DFT results

We ran rev-vdW-DF2 on atomic O on the Si/Ti-terminated C54-TiSi2(131) surface (axes a < b < c, the most weakly bound atom of an adsorbed layer of 9.5 O atoms/nm² (7 per cell), with the others left on the surface, most stable site) and found that its vibrational frequency of O in the fixed host (lowest of three modes) is 208 cm⁻¹, its vibrational frequency of O in the fixed host (middle of three modes) is 513 cm⁻¹ and its vibrational frequency of O in the fixed host (highest of three modes) is 614 cm⁻¹. When an added oxygen atom in amorphous Ti$_{47}$N$_{33}$O$_{20}$ (single-cell value, site of lowest energy, neighbors Ti (1.97 Å), Ti (1.98 Å), Ti (2.08 Å), Ti (2.19 Å)) is calculated with r²SCAN (remark: a most stable site has a host atom moved to another place, and a lower one may have been missed; a learned potential made the glass), the vibrational frequency of O in the fixed host (lowest of three modes) is 334 cm⁻¹, the vibrational frequency of O in the fixed host (middle of three modes) is 449 cm⁻¹ and the vibrational frequency of O in the fixed host (highest of three modes) is 519 cm⁻¹. When an added oxygen atom in amorphous Ta$_{50}$Si$_{20}$N$_{30}$ (single-cell value, site of lowest energy, neighbors Ta (2.06 Å), Ta (2.16 Å), Ta (2.16 Å), Ta (2.17 Å)) is calculated with r²SCAN (remark: a most stable site has a host atom moved to another place, and a lower one may have been missed; a learned potential made the glass), the vibrational frequency of O in the fixed host (lowest of three modes) is 426 cm⁻¹, the vibrational frequency of O in the fixed host (middle of three modes) is 470 cm⁻¹ and the vibrational frequency of O in the fixed host (highest of three modes) is 541 cm⁻¹. We ran rev-vdW-DF2 on sub-surface interstitial oxygen below tetragonal MoSi$_{2}$(110) with Mo/Si termination (1.9 O/nm², most stable site at a depth of 2.15–4.3 Å) and found that its vibrational frequency of O in the fixed host (lowest of three modes) is 470 cm⁻¹, its vibrational frequency of O in the fixed host (middle of three modes) is 478 cm⁻¹ and its vibrational frequency of O in the fixed host (highest of three modes) is 625 cm⁻¹. When interstitially dissolved O in the subsurface region of Ti$_{5}$Si$_{3}$(0001) terminated by Si and Ti (O in its lowest-energy position at depths up to 2.15 Å, 2.1 atoms nm⁻²) is calculated with rev-vdW-DF2, the vibrational frequency of O in the fixed host (lowest of three modes) is 389 cm⁻¹, the vibrational frequency of O in the fixed host (middle of three modes) is 413 cm⁻¹ and the vibrational frequency of O in the fixed host (highest of three modes) is 414 cm⁻¹. When the O penetration TS at CoSi(100) (Co/Si-terminated) (O overlayer of areal density 5.1 nm⁻² (4 atoms per cell), most weakly held atom between its optimal sites on the surface and no more than 2.15 Å beneath it, remainder left adsorbed) is calculated with rev-vdW-DF2 (remark: rough, as the saddle is mainly a motion of other atoms; the saddle leads to a state with another adatom moved), the vibrational frequency of O in the fixed host (lower of two modes across the path) is 499 cm⁻¹ and the vibrational frequency of O in the fixed host (higher of two modes across the path) is 622 cm⁻¹. When the transition state for diffusion of O into the Al/Rh-terminated RhAl(110) surface (1.3 O atoms/nm², between its most stable site up to 2.15 Å deep and that 2.15 to 4.3 Å deep) is calculated with rev-vdW-DF2, the vibrational frequency of O in the fixed host (lower of two modes across the path) is 260 cm⁻¹ and the vibrational frequency of O in the fixed host (higher of two modes across the path) is 769 cm⁻¹. We ran r²SCAN on an added oxygen atom in amorphous Pd$_{80}$Si$_{20}$ (in one cell, at the highest saddle of the easiest endless path, with nearby atoms Pd 2.04, Pd 2.04, Pd 2.08, Pd 2.25 Å away) (remark: a learned potential made the glass; no mode is imaginary here, as the unstable one also moves the host) and found that its vibrational frequency of O in the fixed host (lowest of three modes) is 204 cm⁻¹, its vibrational frequency of O in the fixed host (middle of three modes) is 361 cm⁻¹ and its vibrational frequency of O in the fixed host (highest of three modes) is 434 cm⁻¹. When O absorbed interstitially just under the Si-terminated ZrSi$_{2}$(021) surface (axes c < a < b, the most weakly bound atom of an adsorbed layer of 4.9 O atoms/nm² (3 per cell), with the others left on the surface, most stable site up to 2.58 Å deep) is calculated with rev-vdW-DF2, the vibrational frequency of O in the fixed host (lowest of three modes) is 230 cm⁻¹, the vibrational frequency of O in the fixed host (middle of three modes) is 432 cm⁻¹ and the vibrational frequency of O in the fixed host (highest of three modes) is 667 cm⁻¹. When subsurface O_i below the stepped Rh(211) surface (least strongly bound atom of the O adlayer (9.9 nm⁻², 7 per cell), lowest-energy site at a depth of 2.15 to 4.3 Å, other adatoms remaining on the surface) is calculated with rev-vdW-DF2, the vibrational frequency of O in the fixed host (lowest of three modes) is 568 cm⁻¹, the vibrational frequency of O in the fixed host (middle of three modes) is 578 cm⁻¹ and the vibrational frequency of O in the fixed host (highest of three modes) is 592 cm⁻¹.